Mg6Zn3CdO10 (Pm) by PBE -> average bond length from Zn to its 6 closest atoms 2.187 Å, average bond length from Cd to its 6 closest atoms 2.297 Å